Computed values

(111) face of molybdenum with one manganese atom incorporated substitutionally in its first atomic layer
functional: rev-vdW-DF2
remark: this method missed its lab check on pure metals
substitutional formation energy referenced to a free Mn atom and solid Mo: -3.96 eV
segregation energy relative to the equivalent site 5.2 Å below the surface (negative if this site is favored): -0.66 eV

single Mg-for-Si substitution 3.8 Å under the mixed Co–Si termination of CoSi2(110)
functional: r2SCAN+rVV10 on rescaled rev-vdW-DF2 geometries
remark: the same calculation in rev-vdW-DF2 missed its lab check on pure metals
substitution energy E_sub (Mg on the Si site, elemental solid reference states): 1.45 eV